β-Ga2O3 (space group C2/m), Si at an interstitial site, net charge +4 e by DFT (PBEsol) (remark: rough, as a distortion around the defect is nearly unstable) => on-site force constant of Si along the softest direction 36.7 eV/Å², Si self-force constant in the principal direction of intermediate stiffness 38.6 eV/Å², on-site force constant of Si along the stiffest direction 45.6 eV/Å²